compound & system & method & remark & result \\
\hline
amorphous oxide of In and Zn in the atomic ratio 1:2 & Zn atom (bonded to 4 O; 3.24 Å from the defect) at an O vacancy holding one H (charge -1; as H on metal; the missing O was bonded to 4 Zn; nearest metals Zn at 1.7 Å, Zn at 1.8 Å, Zn at 2.3 Å, Zn at 3.2 Å and Zn at 3.4 Å) & r²SCAN & not checked against measurements; a learned potential made the glass; it may ionize in a larger cell; metals trap two of the electrons, and in HSE06 such forms are almost never as stable as charge +1; includes a lasting rearrangement of the glass; without the cell's charged background, about 0.2 eV higher per unit of positive charge; with the core hole its sign may differ & Zn 1s XPS binding energy shift (initial-state approximation) referenced to the mean of all Zn sites in the defect-free film -0.06 eV; ΔE$_B$(Zn 1s, initial state) with respect to the same site in the defect-free cell 0.22 eV \\
GaN (gallium mononitride) & O$_\text{N}$-S$_\text{N}$ complex, N↑ − N↓ equivalent to 1 μB at q = +1 and 0 μB at q = 0 & HISS & one charge is never the lowest (negative U); the pair isn't bound at some charges; one vibration describes it poorly; such barriers missed their lab check, and real ones can be far lower & classical e⁻ capture barrier (CCD curve crossing, q$_{initial}$ = +1) 0.08 eV; Marcus barrier height for electron trapping at the defect with charge +1 0.05 eV; classical thermal barrier for hole capture from the 1D configuration-coordinate model, starting charge state 0 1.35 eV; E$_b$ (Marcus), hole capture, q = 0 0.86 eV \\